## AuAg2Zn (space group I-4m2)
optB86b-vdW results
enthalpy of formation: -0.09 eV per atom

## HfSi2C3 (space group P3m1)
LAK results
remark: doubtful: it includes the strain energy of another functional's geometry
enthalpy of formation: -0.17 eV per atom

## ordered Sn₀.₇₅Ge₀.₂₅S₁.₅Se₀.₅ (space group P3m1, no. 156)
rVV10 results
enthalpy of formation: -0.37 eV per atom

## MoNb (space group Pm3̄m, no. 221)
PET-OMAD-S (machine-learned potential) results
enthalpy of formation: -0.11 eV per atom

## MgCu₂SiTe₄ (space group I4̄2m, no. 121)
DFT-HSE06 results
remark: doubtful: it includes the strain energy of another functional's geometry
enthalpy of formation: -0.41 eV per atom

## Zn₂GaSbSO₅ (space group P1, no. 1)
MACE-MPA-0+D3(BJ) (machine-learned potential) results
enthalpy of formation: -1.46 eV per atom

## OsSc₂In₃ (space group P4/mmm, no. 123)
DFT-r2SCAN results
enthalpy of formation: -0.36 eV per atom

## ScHgOSe (space group C2/m, no. 12)
DFT-PBEsol results
enthalpy of formation: -1.86 eV per atom

## Al₃ZnSc₂ (space group P6₃/mmc, no. 194)
r2SCAN+D3(BJ)-ATM+SOC results
enthalpy of formation: -0.51 eV per atom

## YScTa (space group I4mm)
DFT-HSE06 results
remark: doubtful: it includes the strain energy of another functional's geometry
enthalpy of formation: 0.25 eV per atom

## Ga₅CoY (space group P4/mmm, no. 123)
DFT-PBEsol results
enthalpy of formation: -0.51 eV per atom

## SrHfO3 (space group Cmcm)
MACE-MPA-0 (machine-learned potential) results
enthalpy of formation: -3.44 eV per atom
lab value: SrHfO3 (monoclinic): formation enthalpy = -1783.6 kJ/mol (298 K)

## Cu₃RbTeSe (space group P3m1, no. 156)
DFT-PBEsol results
enthalpy of formation: -0.26 eV per atom

## ZrGe₂ (zirconium digermanide) (space group Cmcm, no. 63)
DFT (LDA) results
remark: doubtful: it includes the strain energy of another functional's geometry
enthalpy of formation: -0.70 eV per atom

## Y₃Sc₅N₈ (space group P4mm, no. 99)
r2SCAN+D3(BJ)-ATM results
enthalpy of formation: -2.10 eV per atom

## Ga3AlP2Sb2 (space group Pmm2)
DFT-PBEsol results
enthalpy of formation: -0.22 eV per atom

## CaMgSi (calcium magnesium silicide) (space group P4/nmm, no. 129)
vdW-DF3-opt1 results
enthalpy of formation: -0.46 eV per atom

## A15 Mo3Ge (space group Pm-3n)
SCAN results
enthalpy of formation: -0.19 eV per atom
lab value: formation enthalpy = -21 kJ/mol

## In2Al4Se5S (space group Cm)
PET-OMat-S+D3(BJ) (machine-learned potential) results
enthalpy of formation: -0.62 eV per atom

## Mo₃Ti₂Ta (space group P4/mmm, no. 123)
TPSS results
enthalpy of formation: -0.07 eV per atom

## In₃Ni₂ZnMg₃ (space group P6̄2m, no. 189)
DFT-PBEsol results
enthalpy of formation: -0.09 eV per atom

## ordered In₀.₂₅Al₀.₇₅Se (space group P6₃mc, no. 186)
rVV10 results
enthalpy of formation: -0.64 eV per atom

## CuAgBa₂Te₂F₂ (space group P4̄m2, no. 115)
DFT-r2SCAN results
enthalpy of formation: -2.15 eV per atom

## MgSeO₄ (magnesium selenate) (space group I4̄, no. 82)
RPA@r2SCAN results
enthalpy of formation: -1.57 eV per atom
lab value: MgSeO4 (phase not stated): formation enthalpy = -968.51 kJ/mol, or -1.673 eV/atom (298 K)

## CsRbNa4Cu2S4 (space group Cmmm)
DFT-r2SCAN results
enthalpy of formation: -1.08 eV per atom

## Ir₃ScB₂ (space group P6/mmm, no. 191)
DFT-r2SCAN results
enthalpy of formation: -0.68 eV per atom

## SnAl₃Ru₄ (space group Pmmm, no. 47)
LDA+SOC results
remark: doubtful: it includes the strain energy of another functional's geometry
enthalpy of formation: -0.48 eV per atom

## Ni₂FeMn₃ (space group P4/mmm, no. 123)
DFT-r2SCAN results
enthalpy of formation: -0.16 eV per atom

## ordered Mg₀.₅Cd₀.₅Se₀.₂₅S₀.₇₅ (space group P1, no. 1)
PBEsol+D3(BJ) results
remark: doubtful: it includes the strain energy of another functional's geometry
enthalpy of formation: -0.95 eV per atom

## ZnLiNaSe₂ (space group P3m1, no. 156)
DFT-PBEsol results
enthalpy of formation: -0.98 eV per atom

## AlBNP (space group Pmc2₁, no. 26)
RPA@r2SCAN results
enthalpy of formation: -0.68 eV per atom

## Au₂As (space group Immm, no. 71)
DFT (LDA) results
enthalpy of formation: 0.17 eV per atom